Computed values

Ti₂RhPdGa₂ (P6̄m2), neutral gallium-site vacancy (VGa) (next to 3 Pd, 2 Rh and 6 Ti), pure-element reservoirs, 36-atom supercell by r2SCAN meta-GGA => defect formation energy 2.2 eV
CoPdNi₁₀ (Imm2) by r2SCAN meta-GGA => density of states within about 0.4 eV of the Fermi level 1.310 states/eV per atom, spin polarisation near the Fermi level -77.15 %, largest spin moment on one atom 2.060 μB
RuIrCo₃ (Imm2), (010) surface, d_slab = 5.3 Å by vdW-DF-cx => density of states within about 0.2 eV of the Fermi level 1.988 states/eV per atom, spin polarisation near the Fermi level -30.39 %, largest spin moment on one atom 1.610 μB
Zr₄C₃Si (P6₃/mmc), neutral silicon-site vacancy (VSi), pure-element reservoirs, 64-atom supercell by DFT-LDA (remark: doubtful: it includes the strain energy of another functional's geometry) => defect formation energy 2.3 eV
AuAgBiSe₃ (P2₁/m) by GGA-PBEsol (remark: without LO-TO splitting) => top optical phonon 217 cm-1
michenerite (PdBiTe) by r2SCAN meta-GGA => lattice constant a 6.726 Å; vs experiment: a = 6.656 Å (cobaltite type)
Th₂Pd₂In (P4/mbm), (100) surface, d_slab = 7.8 Å by HSE06 hybrid DFT (remark: doubtful: it includes the strain energy of another functional's geometry) => surface energy 1.5 J/m2
Hf₃Sn₂S₂Se₈ (P3̄m1), neutral selenium-site vacancy (VSe) (site 3 of 4), 45-atom supercell by rVV10 => computed gap between filled and empty levels 0.000 eV
CdC4N2H4Cl2 (C2/m), Te substituting for Cl, 1 in 4 by GW (G0W0 from r2SCAN) => computed gap between filled and empty levels 2.223 eV
Ta2Mo2S7Te (P3m1), neutral S vacancy (site 7 of 7), 36-atom cell by r2SCAN+D3(BJ) => mean outward shift of the defect site's first shell of neighbours 0.182 Å, largest shift of a host atom 0.454 Å
kononovite (NaMgSO₄F), neutral magnesium-on-sulfur antisite defect (MgS), 32-atom supercell by r2SCAN meta-GGA => net spin moment of the cell 2 μB, largest spin moment on one atom 0.640 μB, median energy of the optical transitions 10.76 eV
Y₃Pt₂Zn₉ (C2/m) by r2SCAN meta-GGA => lattice constant a 13.64 Å, lattice constant b 8.850 Å, lattice constant c 4.229 Å
theta-alumina, (001) surface, d_slab = 10.9 Å by PBEsol+D3(BJ) => electron affinity 3.7 eV; vs experiment: Al2O3 (amorphous): electron affinity 3 eV
zinc metasilicate ilmenite by HSE06 hybrid DFT => computed band gap 5.9 eV
MgHgZn2Te2Se2 (C2) by HSE06 hybrid DFT => mean distance from Se to its 4 nearest neighbours 2.565 Å, mean distance from Te to its 4 nearest neighbours 2.726 Å
TaSi₂C₃ (Cm), neutral tantalum-site vacancy (VTa) (site 1 of 2), pure-element reservoirs, 36-atom supercell by r2SCAN meta-GGA => defect formation energy 1.7 eV